According to PET-MAD-S 1.6 (machine-learned potential), orthorhombic LiRhF4 (lithium rhodium fluoride) (space group Cmmm) (+1.2% uniaxial strain along [010]) has an energy relative to the unstrained cell of 0.211 meV/atom and a uniaxial stress, positive in tension of 0.475 GPa.